Calculated properties

alpha-quartz silicon dioxide in #154, missing oxygen atom neighboring hydrogen in an interstitial position / DFT (r2SCAN) / (+/-) defect level above the top of the valence band 4.33 eV
Si2ON2 in Cmc21, Zn on Si's site / hybrid DFT (HSE06) / (0/-) defect level above the top of the valence band 1.20 eV / (0/-) defect level below the bottom of the conduction band 5.39 eV / (-/2-) defect level above the top of the valence band 1.92 eV / (-/2-) defect level below the bottom of the conduction band 4.67 eV
orthorhombic scandium tungstate, niobium atom occupying a tungsten lattice site, site 8d at 0.14 0.4 0.38 / r2SCAN with HSE06 band edges (remark: further charges may be stable) / (2+/-) defect level above the top of the valence band 1.44 eV / (2+/-) defect level below the bottom of the conduction band 4.31 eV
HgZnTe₂ in #115, lanthanum atom occupying a mercury lattice site / DD-RSH-CAM / (+/0) defect level above the top of the valence band 1.26 eV / (+/0) defect level below the bottom of the conduction band 0.00 eV
Er₃CuSnS₇ in #173, missing tin atom / r2SCAN with HSE06 band edges (remark: further charges may be stable; 4f levels left out) / (2+/0) defect level above the top of the valence band 0.78 eV / (2+/0) defect level below the bottom of the conduction band 1.70 eV / (0/2-) defect level above the top of the valence band 1.26 eV / (0/2-) defect level below the bottom of the conduction band 1.23 eV / (3-/4-) defect level above the top of the valence band 1.93 eV / (3-/4-) defect level below the bottom of the conduction band 0.56 eV
Mg₃CdTe₄ in #215, tellurium self-interstitial / hybrid DFT (HSE06) / (2+/0) defect level above the top of the valence band 0.58 eV / (2+/0) defect level below the bottom of the conduction band 2.17 eV / (0/2-) defect level above the top of the valence band 2.59 eV / (0/2-) defect level below the bottom of the conduction band 0.16 eV
3R-copper indium oxide, fluorine atom occupying an oxygen lattice site / hybrid DFT (HSE06) / (+/0) defect level above the top of the valence band 1.59 eV / (+/0) defect level below the bottom of the conduction band 0.10 eV
gamma-TeO2 in P212121, Nb on Te's site / DD-RSH-CAM / (+/-) defect level above the top of the valence band 3.13 eV / (+/-) defect level below the bottom of the conduction band 2.04 eV
K₃P₆N₁₁ in #213, missing nitrogen atom, site 12d at 0.12 0.2 0.45 / hybrid DFT (HSE06) (remark: further charges may be stable) / (2-/3-) defect level above the top of the valence band 4.57 eV / (2-/3-) defect level below the bottom of the conduction band 0.82 eV
Na₅Pr₄Si₄O₁₆F in #82, sulfur atom occupying a fluorine lattice site / r2SCAN with HSE06 band edges (remark: further charges may be stable; 4f levels left out) / (3+/+) defect level above the top of the valence band 1.50 eV / (3+/+) defect level below the bottom of the conduction band 4.74 eV / (+/-) defect level above the top of the valence band 2.29 eV / (+/-) defect level below the bottom of the conduction band 3.95 eV
gray selenium, arsenic on a lattice site / hybrid DFT (HSE06) / (0/-) defect level above the top of the valence band 0.75 eV / (0/-) defect level below the bottom of the conduction band 0.82 eV
Ag2BeSnSe4 in I-42m, Be on Sn's site / hybrid DFT (HSE06) (remark: further charges may be stable) / (-/2-) defect level above the top of the valence band 0.69 eV / (-/2-) defect level below the bottom of the conduction band 0.03 eV